Computed values

According to HSE, the complex formed by N substituting for O and Si substituting for Ga in monoclinic InGaZnO4 (indium gallium zinc oxide) [P2/m] (Ga and Zn ordered in rows, charge +1, spin 1/2, on the O site with 2 Ga and 2 Zn at a mean 2.03 Å, about C1 symmetry, nucleus: Zn with 3 O at 1.97 to 2.00 Å and 1 N at 2.04 Å, 2.04 Å from the atom with the most spin) (remark: the isotropic part lacks core polarization) has a smallest-magnitude principal value of the ⁶⁷Zn hyperfine tensor of -18.6 MHz, a principal component of A(⁶⁷Zn) with the second-largest absolute value of -19.5 MHz and a zinc-67 hyperfine interaction along the principal axis of strongest coupling of -22.3 MHz.